First-principles data

Crystal	Symmetry	Functional	Remark	ΔH$_{f}$ [eV atom⁻¹]
Ge$_{2}$SiTi$_{6}$	P-62m	r²SCAN	-	-0.71
C$_{2}$Sc	C2/m	HSE	doubtful: it includes the strain energy of another functional's geometry	-0.35
FeRh6Pd	Pmm2	r²SCAN	not the ground state; doubtful: it includes the strain energy of another functional's geometry	0.02
Co$_{2}$Cu$_{3}$	R-3m	r²SCAN	-	0.04
B$_{4}$CrSc	Cmmm	LDA	doubtful: it includes the strain energy of another functional's geometry	-0.74
Al$_{6}$PtRh$_{5}$	Cmmm	HSE	-	-1.30
Ba$_{2}$SnZn$_{2}$	C2/c	HSE	doubtful: it includes the strain energy of another functional's geometry	-0.37
La$_{2}$MgO$_{6}$Si	R-3	vdW-DF-cx	doubtful: it includes the strain energy of another functional's geometry	-3.39